Simulation summary

PtZnIn (F$\bar{4}$3m) / HSE12s+SOC / electronic DOS in a window of about ±0.2 eV centered on the Fermi energy: 0.352 states/eV per atom / ⟨v$_{F}$⟩: 11.59 10⁵ m/s
ordered YGa$_{1.5}$Al$_{1.5}$ (R$\bar{3}$m), (10$\bar{1}$1) surface, film thickness 10.4 Å / optB86b-vdW / electronic DOS in a window of about ±0.2 eV centered on the Fermi energy: 0.447 states/eV per atom
Ti3W3Al2 (R32), (10-10) surface, 8.2 Å film / HSEsol / electronic DOS in a window of about ±0.2 eV centered on the Fermi energy: 0.594 states/eV per atom
Cs$_{2}$TaBr$_{6}$ (Fm$\bar{3}$m), (110) surface, film thickness 3.8 Å / DFT (r2SCAN) / electronic DOS in a window of about ±0.2 eV centered on the Fermi energy: 1.493 states/eV per atom
NbSn2 (I4/mcm), (101) surface, 6.5 Å film / DFT (LDA) (remark: doubtful: the cells may differ in a second way, such as a distortion that only some of them made, so their differences needn't come from the stated change) / electronic DOS in a window of about ±0.2 eV centered on the Fermi energy: 0.761 states/eV per atom
EuPdP (P6$_{3}$/mmc) / PBEsol+U+SOC / electronic DOS in a window of about ±0.2 eV centered on the Fermi energy: 0.967 states/eV per atom / highest spin moment of any atom: 6.538 μB / maximum absolute local orbital moment: 0.432 μB
SnNi2Se3 (P-3m1), (0001) surface, 5.1 Å film / DFT (PBEsol) / electronic DOS in a window of about ±0.2 eV centered on the Fermi energy: 0.595 states/eV per atom
Sc$_{3}$AgIn$_{2}$ (P$\bar{3}$m1), (10$\bar{1}$0) surface, film thickness 4.3 Å / BEEF-vdW / electronic DOS in a window of about ±0.2 eV centered on the Fermi energy: 1.315 states/eV per atom
SrPd$_{2}$Al (Pmmn), (010) surface, film thickness 6.9 Å / hybrid DFT (HSE06) (remark: doubtful) / electronic DOS in a window of about ±0.2 eV centered on the Fermi energy: 0.266 states/eV per atom
Ta$_{2}$NbGa$_{2}$ (P4/mbm), (100) surface, film thickness 3.4 Å / BEEF-vdW / electronic DOS in a window of about ±0.2 eV centered on the Fermi energy: 0.981 states/eV per atom
ruthenium metal (R$\bar{3}$m), (0001) surface, film thickness 10.7 Å / DFT (r2SCAN) / electronic DOS in a window of about ±0.2 eV centered on the Fermi energy: 1.039 states/eV per atom
La4YCu5 (P4/mmm) / HSEsol / electronic DOS in a window of about ±0.2 eV centered on the Fermi energy: 0.658 states/eV per atom
La$_{4}$Y$_{4}$Sc (I4/mmm) / OFR2 / electronic DOS in a window of about ±0.2 eV centered on the Fermi energy: 1.755 states/eV per atom
Ti$_{2}$VC$_{2}$ (C2/m), (001) surface, film thickness 5.5 Å / DFT (r2SCAN) / electronic DOS in a window of about ±0.2 eV centered on the Fermi energy: 0.824 states/eV per atom
LaIrIn$_{2}$ (Cmcm) / r2SCAN-L / electronic DOS in a window of about ±0.2 eV centered on the Fermi energy: 0.519 states/eV per atom
ZrPd$_{2}$Cu (Pmmn), (100) surface, film thickness 9.1 Å / vdW-DF3-opt1 / electronic DOS in a window of about ±0.2 eV centered on the Fermi energy: 0.545 states/eV per atom